Computed values

Compound  Symmetry  System  Functional  Result
Pb2SnS2Te  P3m1  -  DFT (r2SCAN)  computed largest E_g near the Fermi energy 0.475 eV; computed occupied-unoccupied gap 0.475 eV
Au4Sn2Bi3  C2/m, #12  -  DFT (PBEsol)  cell volume per atom 24.4 A^3/atom
InAg  Pmma, #51  -  HSE03  cell volume per atom 20.8 A^3/atom
Ba3NbFe2O9  P-3m1, #164  V_Fe⁰ center, 30-atom cell  PBEsol+DMFT  maximum dynamically screened moment of a d shell in the paramagnetic state 3.476 Bohr magnetons; largest instantaneous d-electron local moment 3.675 Bohr magnetons
In5Al2Sb7  P1, #1  Mg_In center (site 1 of 3), 1 in 10  DFT (r2SCAN)  unit-cell parameter a 6.445 Å; cell length b 7.898 Å; cell length c 10.12 Å; mean dopant-site bond length (CN = 4) 2.799 Å; ΔV_atom/V_atom -0.359 %
TiNi3Al4  I4/mmm  (100) surface, 7.7 Å film  DFT (r2SCAN)  average distance from each atom to its closest neighbor 2.449 Å; slab thickness between the outermost nuclei 6.128 Å; minimum interatomic distance 2.346 Å
NbSiSb  P4/nmm, #129  -  vdW-DF-C09  computed E_g 0.00 eV
TiNi3Si4  Pm, #6  Ni_Ti⁰ center, 32-atom cell  r2SCAN+rVV10  density of states N(E) averaged over approximately E_F ± 0.4 eV 0.470 states/eV per atom